DFT results

[HSE06 with spin–orbit coupling] CoSb2-type rhodium diphosphide, electrons: S (600 K, doping 1e+18 cm⁻³) = -697 μV/K, S (600 K, doping 1e+19 cm⁻³) = -535 μV/K, S (600 K, doping 1e+20 cm⁻³) = -340 μV/K, S (600 K, doping 1e+21 cm⁻³) = -163 μV/K
[HSE06 with spin–orbit coupling] orthorhombic W₂NiB₂ (Immm, No. 71): S_a (undoped, 300 K) = 21 μV/K, S_a (undoped, 600 K) = 38 μV/K, S_a (undoped, 900 K) = 41 μV/K, Seebeck tensor component S_bb at 300 K without doping = -16 μV/K, Seebeck tensor component S_bb at 600 K without doping = -6 μV/K, Seebeck tensor component S_bb at 900 K without doping = 18 μV/K